| Compound | Space group | Theory | Result | experimental value |
|---|---|---|---|---|
| SrGa<sub>5</sub> | P6/mmm, no. 191 | r2SCAN | crystallographic density D<sub>x</sub> 5.76 g/cm³; energy relative to competing phases 139 meV per atom; crystal binding energy relative to isolated atoms 2.93 eV per atom; electronic density of states at the Fermi level N(E<sub>F</sub>) 0.46 per eV per atom | - |
| ordered TiGe<sub>1.5</sub>Si<sub>0.5</sub> | Pmma, no. 51 | r2SCAN | crystallographic density D<sub>x</sub> 6.06 g/cm³; energy relative to competing phases 54 meV per atom; crystal binding energy relative to isolated atoms 4.71 eV per atom; electronic density of states at the Fermi level N(E<sub>F</sub>) 0.24 per eV per atom | - |
| NiAuBi<sub>2</sub> | P-3m1, no. 164 | LDA | crystallographic density D<sub>x</sub> 13.13 g/cm³; energy relative to competing phases -3 meV per atom; electronic density of states at the Fermi level N(E<sub>F</sub>) 0.46 per eV per atom | - |
| CaBr<sub>4</sub> | P-1, no. 2 | r2SCAN | crystallographic density D<sub>x</sub> 3.74 g/cm³; crystal binding energy relative to isolated atoms 2.85 eV per atom | - |
| Cu<sub>3</sub>Mo<sub>2</sub>O<sub>8</sub>(OH)<sub>2</sub> | P-1, no. 2 | r²SCAN+U | crystallographic density D<sub>x</sub> 4.35 g/cm³; energy relative to competing phases -9 meV per atom | Cu3Mo2O8(OH)2 (lindgrenite, P21/c): density 4.26 g/cm³ |
| wurtzite-stannite CZSiS | - | r2SCAN | crystallographic density D<sub>x</sub> 4.04 g/cm³; energy relative to competing phases -15 meV per atom; crystal binding energy relative to isolated atoms 3.89 eV per atom | density 3.964 g/cm³ (orthorhombic, calculated from X-ray cell) |
| Ga5P3Te3 | Pmm2 | r2SCAN | crystallographic density D<sub>x</sub> 5.01 g/cm³; energy relative to competing phases 43 meV per atom; crystal binding energy relative to isolated atoms 3.26 eV per atom; electronic density of states at the Fermi level N(E<sub>F</sub>) 0.02 per eV per atom | - |
| ZrTi<sub>4</sub>N<sub>2</sub> | R-3m, no. 166 | r²SCAN+D4 | crystallographic density D<sub>x</sub> 5.32 g/cm³; energy relative to competing phases 102 meV per atom; electronic density of states at the Fermi level N(E<sub>F</sub>) 0.90 per eV per atom | - |
| Y4SbTe3 | R-3m | r2SCAN | crystallographic density D<sub>x</sub> 6.05 g/cm³; energy relative to competing phases 20 meV per atom; electronic density of states at the Fermi level N(E<sub>F</sub>) 0.49 per eV per atom | - |
| CaGeTe<sub>2</sub> | R-3m, no. 166 | r²SCAN+rVV10 | crystallographic density D<sub>x</sub> 5.19 g/cm³; energy relative to competing phases 101 meV per atom; crystal binding energy relative to isolated atoms 3.72 eV per atom | - |
| Sc<sub>4</sub>AsS<sub>3</sub> | R-3m, no. 166 | r2SCAN | crystallographic density D<sub>x</sub> 3.96 g/cm³; energy relative to competing phases 14 meV per atom; crystal binding energy relative to isolated atoms 5.47 eV per atom; electronic density of states at the Fermi level N(E<sub>F</sub>) 0.45 per eV per atom | - |
| Ba5Ga5Bi | P-6m2 | r2SCAN | crystallographic density D<sub>x</sub> 5.98 g/cm³; energy relative to competing phases 16 meV per atom; crystal binding energy relative to isolated atoms 3.10 eV per atom; electronic density of states at the Fermi level N(E<sub>F</sub>) 0.23 per eV per atom | - |
| Na<sub>3</sub>Ta<sub>12</sub>O<sub>31</sub> | Pm, no. 6 | r2SCAN | crystallographic density D<sub>x</sub> 7.70 g/cm³; energy relative to competing phases 49 meV per atom; crystal binding energy relative to isolated atoms 7.04 eV per atom; electronic density of states at the Fermi level N(E<sub>F</sub>) 0.01 per eV per atom | - |
| PtGeSe | Pca2<sub>1</sub>, no. 29 | rev-vdW-DF2 | crystallographic density D<sub>x</sub> 10.22 g/cm³; energy relative to competing phases -173 meV per atom | density 10.52 g/cm³ (orthorhombic, X-ray density) |
| Fe<sub>4</sub>Co<sub>5</sub> | I4/mmm, no. 139 | r2SCAN | crystallographic density D<sub>x</sub> 8.47 g/cm³; energy relative to competing phases 53 meV per atom; crystal binding energy relative to isolated atoms 4.83 eV per atom; electronic density of states at the Fermi level N(E<sub>F</sub>) 0.60 per eV per atom | - |
| La4MgMo2O12 | P-1 | r²SCAN+U | crystallographic density D<sub>x</sub> 6.17 g/cm³; energy relative to competing phases 47 meV per atom | - |
| Sc<sub>4</sub>GeTe<sub>3</sub> | C2/m, no. 12 | r2SCAN | crystallographic density D<sub>x</sub> 5.39 g/cm³; energy relative to competing phases 3 meV per atom; crystal binding energy relative to isolated atoms 4.63 eV per atom; electronic density of states at the Fermi level N(E<sub>F</sub>) 0.53 per eV per atom | - |
| TbCuAs<sub>2</sub> | P4/nmm, no. 129 | PBEsol | crystallographic density D<sub>x</sub> 8.53 g/cm³; energy relative to competing phases -50 meV per atom; electronic density of states at the Fermi level N(E<sub>F</sub>) 0.22 per eV per atom | - |
| Dy2Ni2Sn | P4/mbm | r2SCAN | crystallographic density D<sub>x</sub> 9.58 g/cm³; energy relative to competing phases 20 meV per atom; electronic density of states at the Fermi level N(E<sub>F</sub>) 0.55 per eV per atom | - |
| Ti<sub>4</sub>ZnIn<sub>3</sub> | P4/mmm, no. 123 | r2SCAN | crystallographic density D<sub>x</sub> 6.87 g/cm³; energy relative to competing phases 16 meV per atom; crystal binding energy relative to isolated atoms 3.68 eV per atom; electronic density of states at the Fermi level N(E<sub>F</sub>) 0.48 per eV per atom | - |
| bismite (bismuth trioxide) | - | r²SCAN+rVV10 | crystallographic density D<sub>x</sub> 9.52 g/cm³; energy relative to competing phases -50 meV per atom; crystal binding energy relative to isolated atoms 4.07 eV per atom | density 9.371 g/cm³ (α (bismite), 298 K, X-ray density), cohesive energy 3.573 eV per atom (monoclinic, 0 K) |
| Sb<sub>4</sub>As<sub>3</sub>S | Pm, no. 6 | r²SCAN+rVV10 | crystallographic density D<sub>x</sub> 6.09 g/cm³; energy relative to competing phases 100 meV per atom; crystal binding energy relative to isolated atoms 2.89 eV per atom; electronic density of states at the Fermi level N(E<sub>F</sub>) 0.44 per eV per atom | - |
| Fe<sub>2</sub>MnSi | F-43m, no. 216 | r2SCAN | crystallographic density D<sub>x</sub> 6.83 g/cm³; energy relative to competing phases 78 meV per atom; crystal binding energy relative to isolated atoms 4.49 eV per atom; electronic density of states at the Fermi level N(E<sub>F</sub>) 0.67 per eV per atom | - |
| MgSc<sub>2</sub>S<sub>3</sub> | Immm, no. 71 | r2SCAN | crystallographic density D<sub>x</sub> 3.29 g/cm³; energy relative to competing phases 72 meV per atom; crystal binding energy relative to isolated atoms 5.01 eV per atom; electronic density of states at the Fermi level N(E<sub>F</sub>) 0.42 per eV per atom | - |
| AgGa<sub>5</sub>S<sub>8</sub> | P-42m, no. 111 | r2SCAN | crystallographic density D<sub>x</sub> 3.88 g/cm³; energy relative to competing phases 6 meV per atom; crystal binding energy relative to isolated atoms 3.66 eV per atom | - |
| Y<sub>2</sub>Ni<sub>12</sub>As<sub>7</sub> | P-6, no. 174 | r2SCAN | crystallographic density D<sub>x</sub> 8.20 g/cm³; energy relative to competing phases -6 meV per atom; crystal binding energy relative to isolated atoms 4.56 eV per atom; electronic density of states at the Fermi level N(E<sub>F</sub>) 0.51 per eV per atom | - |
| TmCoC | P4<sub>2</sub>/mmc, no. 131 | r²SCAN+rVV10 | crystallographic density D<sub>x</sub> 9.22 g/cm³; energy relative to competing phases -34 meV per atom; electronic density of states at the Fermi level N(E<sub>F</sub>) 0.29 per eV per atom | - |
| MoFeSr₃O₇ | I4mm | r²SCAN+U | crystallographic density D<sub>x</sub> 5.40 g/cm³; energy relative to competing phases 6 meV per atom | - |
| Ag2SiO3 | P212121 | r2SCAN | crystallographic density D<sub>x</sub> 6.01 g/cm³; energy relative to competing phases 13 meV per atom; crystal binding energy relative to isolated atoms 4.71 eV per atom | density 6070 kg/m³, or 6.07 g/cm³ (orthorhombic) |
| Tm<sub>2</sub>CdGe<sub>2</sub> | P4/mbm, no. 127 | r2SCAN | crystallographic density D<sub>x</sub> 9.27 g/cm³; energy relative to competing phases -21 meV per atom; electronic density of states at the Fermi level N(E<sub>F</sub>) 0.27 per eV per atom | - |
| ThMn6Ga2Sn4 | P6/mmm | r2SCAN | crystallographic density D<sub>x</sub> 7.90 g/cm³; energy relative to competing phases 32 meV per atom; crystal binding energy relative to isolated atoms 3.60 eV per atom; electronic density of states at the Fermi level N(E<sub>F</sub>) 0.52 per eV per atom | - |
| Y<sub>2</sub>Co<sub>3</sub>Ru | R-3m, no. 166 | r2SCAN | crystallographic density D<sub>x</sub> 7.76 g/cm³; energy relative to competing phases 22 meV per atom; crystal binding energy relative to isolated atoms 4.96 eV per atom; electronic density of states at the Fermi level N(E<sub>F</sub>) 0.51 per eV per atom | - |